formula & symmetry & method & result \\
\hline
Rh2FeSi & Cmcm & DFT (r2SCAN) & interband part of Im ε(ω) at a photon energy of 0.5 eV 36; interband part of Im ε(ω) at a photon energy of 0.75 eV 27; interband part of Im ε(ω) at a photon energy of 1 eV 24; interband part of Im ε(ω) at a photon energy of 1.25 eV 29; interband part of Im ε(ω) at a photon energy of 1.5 eV 27; interband part of Im ε(ω) at a photon energy of 2 eV 22 \\
CaNi₆P₄ & P-6m2 & DFT (r2SCAN) & interband part of Im ε(ω) at a photon energy of 3 eV 9.6; interband part of Im ε(ω) at a photon energy of 5 eV 7.4 \\
Mg₅Ag₆ & Immm & DFT (r2SCAN) & interband part of Im ε(ω) at a photon energy of 3 eV 3.1; interband part of Im ε(ω) at a photon energy of 5 eV 2.4 \\
Pd8SiSb2 & C2/m & DFT (r2SCAN) & interband part of Im ε(ω) at a photon energy of 3 eV 10; interband part of Im ε(ω) at a photon energy of 5 eV 7.1 \\